Computed values

Crystal & Space group & Functional & Remark & Energy of formation [eV per atom] \\
\hline
Bi$_3$Al$_2$In & I$\bar{4}$m2 & LAK & doubtful: it includes the strain energy of another functional's geometry & 0.02 \\
ordered Hf$_{0.25}$Zr$_{0.25}$Ti$_{0.5}$S$_2$ & C2/m & r²SCAN & - & -1.64 \\
AgTaO3 & R-3c & PBEsol & - & -2.00 \\
Cd$_2$Mg$_2$O$_3$S & P4/mmm & PBEsol & - & -1.46 \\
HgCs$_2$S$_2$ & Pbam & PBEsol & - & -0.88 \\
Co$_3$HfSi$_4$ & Pm & LDA & - & -0.60 \\
CaHg2As2 & I4/mmm & PBE+D3(BJ) & - & -0.28 \\
ordered AlTe$_{0.5}$Se$_{0.5}$ & Cm & LDA & doubtful: it includes the strain energy of another functional's geometry & -0.48 \\
Al$_4$NiCo$_2$ & Cm & WC & doubtful: it includes the strain energy of another functional's geometry & -0.45 \\
Pd$_3$PtSi$_4$ & Amm2 & PBE & doubtful: it includes the strain energy of another functional's geometry & -0.51 \\
ordered In$_{0.25}$Ga$_{0.75}$Sb & Pm & r²SCAN & doubtful: it includes the strain energy of another functional's geometry & -0.21 \\
HgZn2Sn3P6 & P-4m2 & LAK & doubtful: it includes the strain energy of another functional's geometry & -0.16 \\